Computed values

trigonal Si3CGe2 (#156), ε_biax = +0.75% in the (0001) plane by DFT (LDA) (remark: doubtful) → electronic density of states near the Fermi level (within about 0.2 eV) 0.127 states/eV per atom